First-principles data

Q: What does r2SCAN+rVV10 give for Cd2Sr2SbAsF2 in Pmma?
A: The D_calc is 5.97 g cm⁻³, the energy relative to competing phases is 26 meV per atom and the E_coh is 3.80 eV per atom.